r2SCAN gives intermetallic SrSn₄ (space group Cmcm) a crystal density of 6.44 g/cm³, an energy relative to competing phases of 69 meV/atom, an atomisation energy per atom of 3.26 eV atom⁻¹ and a Fermi-level density of states of 0.47 per eV per atom.
isotropic Eliashberg theory in PBEsol predicts that Hf2SnN MAX phase (space group P63/mmc) has a superconducting transition temperature from isotropic Eliashberg theory of 0.6 K.